Calculated properties

amorphous mixed oxide of indium, gallium and zinc in the atomic proportions 1:1:2, H on metal at an O vacancy holding two H (charge +2)
functional: HSE06 on r²SCAN geometries
remark: such values missed their lab check, which had only other elements; a learned potential made the glass; some sites include a lasting rearrangement of the glass
mean abs(C_Q) for ²H over 8 sites: 0.049 MHz
minimum magnitude of the ²H quadrupolar coupling constant C_Q over 8 sites: 0.034 MHz
maximum magnitude of the ²H quadrupolar coupling constant C_Q over 8 sites: 0.066 MHz
spread (1 s.d.) in the absolute value of the nuclear quadrupole coupling constant C_Q of ²H among 8 sites: 0.012 MHz

amorphous In-Ga-Zn oxide (In:Ga:Zn = 4:1:1), hydroxyl's H at interstitial H (charge -1; with two electrons trapped on metals)
functional: r2SCAN
remark: such values missed their lab check, which had only other elements; a learned potential made the glass; some sites may ionize in a larger cell; some sites aren't minima in HSE06; most sites include a lasting rearrangement of the glass; most sites are probably less stable than at charge +1
mean abs(C_Q) for ²H over 30 sites: 0.242 MHz
minimum magnitude of the ²H quadrupolar coupling constant C_Q over 30 sites: 0.140 MHz
maximum magnitude of the ²H quadrupolar coupling constant C_Q over 30 sites: 0.298 MHz
spread (1 s.d.) in the absolute value of the nuclear quadrupole coupling constant C_Q of ²H among 30 sites: 0.047 MHz
magnitude of the ²H quadrupole coupling constant C_Q (e²qQ/h), mean of 7 sites whose O bonds to 2 In: 0.223 MHz
unsigned quadrupolar coupling C_Q of the ²H nucleus, average of the 7 sites where its oxygen atom has bonds to 2 In and 1 Zn: 0.243 MHz

amorphous indium zinc oxide with an atomic In:Zn ratio of 2:1, H on metal at an O vacancy holding one H (charge -1; with two electrons trapped on metals)
functional: r2SCAN
remark: such values missed their lab check, which had only other elements; a learned potential made the glass; most sites may ionize in a larger cell; some sites aren't minima in HSE06; some sites include a lasting rearrangement of the glass; most sites are probably less stable than at charge +1
mean abs(C_Q) for ²H over 22 sites: 0.048 MHz
minimum magnitude of the ²H quadrupolar coupling constant C_Q over 22 sites: 0.026 MHz
maximum magnitude of the ²H quadrupolar coupling constant C_Q over 22 sites: 0.077 MHz
spread (1 s.d.) in the absolute value of the nuclear quadrupole coupling constant C_Q of ²H among 22 sites: 0.013 MHz
²H NQCC magnitude abs(C_Q), averaged over the 11 sites where it is bonded to 2 In: 0.051 MHz
⟨abs(C_Q)⟩ of ²H over 5 sites bonded to 1 In and 1 Zn: 0.043 MHz

amorphous gallium zinc oxide with an atomic Ga:Zn ratio of 2:1, hydroxyl's H at interstitial H (charge +1)
functional: LAK on r²SCAN geometries
remark: such values missed their lab check, which had only other elements; a learned potential made the glass; some sites include a lasting rearrangement of the glass
mean abs(C_Q) for ²H over 32 sites: 0.224 MHz
minimum magnitude of the ²H quadrupolar coupling constant C_Q over 32 sites: 0.102 MHz
maximum magnitude of the ²H quadrupolar coupling constant C_Q over 32 sites: 0.293 MHz
spread (1 s.d.) in the absolute value of the nuclear quadrupole coupling constant C_Q of ²H among 32 sites: 0.050 MHz
magnitude of the ²H quadrupole coupling constant C_Q (e²qQ/h), mean of 12 sites whose O bonds to 2 Ga: 0.197 MHz
unsigned quadrupolar coupling C_Q of the ²H nucleus, average of the 10 sites where its oxygen atom has bonds to 1 Ga and 1 Zn: 0.246 MHz

amorphous In-Ga-Zn oxide (In:Ga:Zn = 2:1:1), H on metal at an O vacancy holding one H (charge -1; with two electrons trapped on metals)
functional: r2SCAN
remark: such values missed their lab check, which had only other elements; a learned potential made the glass; most sites may ionize in a larger cell; some sites aren't minima in HSE06; some sites include a lasting rearrangement of the glass; most sites are probably less stable than at charge +1
mean abs(C_Q) for ²H over 34 sites: 0.059 MHz
minimum magnitude of the ²H quadrupolar coupling constant C_Q over 34 sites: 0.025 MHz
maximum magnitude of the ²H quadrupolar coupling constant C_Q over 34 sites: 0.093 MHz
spread (1 s.d.) in the absolute value of the nuclear quadrupole coupling constant C_Q of ²H among 34 sites: 0.018 MHz
²H NQCC magnitude abs(C_Q), averaged over the 3 sites where it is bonded to 1 In: 0.056 MHz
²H NQCC magnitude abs(C_Q), averaged over the 5 sites where it is bonded to 2 In: 0.052 MHz

amorphous In-Zn oxide (In:Zn = 1:2), hydroxyl's H at interstitial H (charge -1; with two electrons trapped on metals)
functional: r2SCAN
remark: such values missed their lab check, which had only other elements; a learned potential made the glass; most sites may ionize in a larger cell; most sites include a lasting rearrangement of the glass; most sites are probably less stable than at charge +1
unsigned quadrupolar coupling C_Q of the ²H nucleus, average of the 8 sites where its oxygen atom has bonds to 1 In and 2 Zn: 0.252 MHz
magnitude of the ²H quadrupole coupling constant C_Q (e²qQ/h), mean of 3 sites whose O bonds to 2 Zn: 0.251 MHz
magnitude of the ²H quadrupole coupling constant C_Q (e²qQ/h), mean of 7 sites whose O bonds to 3 Zn: 0.262 MHz

amorphous InGaZnO4 of low density (4.75 g/cm³), H on metal at an O vacancy holding one H (charge +1)
functional: LAK on r²SCAN geometries
remark: such values missed their lab check, which had only other elements; a learned potential made the glass; some sites include a lasting rearrangement of the glass
mean abs(C_Q) for ²H over 24 sites: 0.060 MHz
minimum magnitude of the ²H quadrupolar coupling constant C_Q over 24 sites: 0.030 MHz
maximum magnitude of the ²H quadrupolar coupling constant C_Q over 24 sites: 0.085 MHz
spread (1 s.d.) in the absolute value of the nuclear quadrupole coupling constant C_Q of ²H among 24 sites: 0.015 MHz

amorphous In-Ga-Zn oxide (In:Ga:Zn = 1:3:2), hydroxyl's H at interstitial H (charge +1)
functional: HSE06 on r²SCAN geometries
remark: such values missed their lab check, which had only other elements; a learned potential made the glass; some sites include a lasting rearrangement of the glass
mean abs(C_Q) for ²H over 35 sites: 0.243 MHz
minimum magnitude of the ²H quadrupolar coupling constant C_Q over 35 sites: 0.163 MHz
maximum magnitude of the ²H quadrupolar coupling constant C_Q over 35 sites: 0.300 MHz
spread (1 s.d.) in the absolute value of the nuclear quadrupole coupling constant C_Q of ²H among 35 sites: 0.041 MHz
magnitude of the ²H quadrupole coupling constant C_Q (e²qQ/h), mean of 3 sites whose O bonds to 2 Ga: 0.226 MHz
unsigned quadrupolar coupling C_Q of the ²H nucleus, average of the 5 sites where its oxygen atom has bonds to 1 Ga and 1 Zn: 0.258 MHz

amorphous indium gallium oxide with an atomic In:Ga ratio of 1:5, H on metal at an O vacancy holding one H (charge -1; with two electrons trapped on metals)
functional: LAK on r²SCAN geometries
remark: such values missed their lab check, which had only other elements; a learned potential made the glass; some sites may ionize in a larger cell; some sites aren't minima in HSE06; some sites include a lasting rearrangement of the glass; most sites are probably less stable than at charge +1
mean abs(C_Q) for ²H over 29 sites: 0.078 MHz
minimum magnitude of the ²H quadrupolar coupling constant C_Q over 29 sites: 0.038 MHz
maximum magnitude of the ²H quadrupolar coupling constant C_Q over 29 sites: 0.116 MHz
spread (1 s.d.) in the absolute value of the nuclear quadrupole coupling constant C_Q of ²H among 29 sites: 0.019 MHz
²H NQCC magnitude abs(C_Q), averaged over the 6 sites where it is bonded to 1 Ga: 0.080 MHz
²H NQCC magnitude abs(C_Q), averaged over the 13 sites where it is bonded to 2 Ga: 0.085 MHz